DFT results

HSE06 predicts that oxygen vacancy in amorphous indium–gallium–zinc oxide (In:Ga:Zn atomic ratio 1:1:4) (mean over 4 sites with 1 In + 1 Ga + 1 Zn around the O site, Fermi level at the conduction band minimum, against ½O2) (remark: a learned potential made the glass; not checked against measurements; some of its traps are shallow in r2SCAN, and may ionise in a larger cell) has an energy of formation for charge state 0 of 3.50 eV.
r2SCAN+rVV10//rev-vdW-DF2 predicts that SiH3SiH2 adsorbed on the CH3CH(CH3)O-precovered, Si-terminated C54-TiSi2(111) surface (4.4 CH3CH(CH3)O/nm²) (1.36 nm² cell) (remark: the same calculation in rev-vdW-DF2 missed its lab check on clean surfaces; the surface itself rearranges; the layer rearranges into a higher form than its reference, and a lower one may exist; an adsorbed state may be short-lived; the layer has a lower arrangement that the search missed; the search may have missed a lower arrangement of the layer) has an E_form using SiH4 gas and H2 gas as references of 0.81 eV and a change in adsorption energy relative to the clean surface (positive = weaker binding) of 1.34 eV.
HISS gives nitrogen vacancy near the interface of silicon (001) with Si4O5N2 (0.6 Å into the Si from interface 1, at a site bonded to 3 Si, Fermi level at the VBM of Si, against N2 molecules) (remark: one site in one model; not checked against measurements) a formation energy for a defect charge of +1 of 2.95 eV and a formation energy for a defect charge of -1 of 3.82 eV.
HSE06 predicts that oxygen vacancy near the interface of silicon (001) with SiO2 (5.4 Å into the amorphous SiO2 from interface 2, at a site bonded to 2 Si, Fermi level at the VBM of Si, against O2 molecules) (remark: one site in one model; not checked against measurements) has a formation energy for a defect charge of 0 of 4.83 eV.